Computed values

r2SCAN predicts that ordered Ta0.5Nb0.5C (R-3m) has a crystal density of 11.05 g/cm^3, an energy above the convex hull of competing phases of 20 meV/atom, a cohesion energy of 8.05 eV/atom and a density of states at the Fermi level of 0.34 per eV per atom.
r2SCAN+U predicts that V2TiO6 (Cm) has a net magnetic moment μ of 0.00 μB per atom.